{"formula": "P42/nmc-phase HfO₂ whose cation sites are 3.12% Al and whose anion sites are 1.56% F", "case": "σ = 0, single SQS configuration, Hf₃₁AlO₆₃F", "xc": "PBEsol", "remark": "not checked against measurements; the tetragonal cell is distorted, and is tetragonal only on average; the atoms moved further after the cell was relaxed, which leaves some stress", "direction-averaged optical permittivity": 5.03}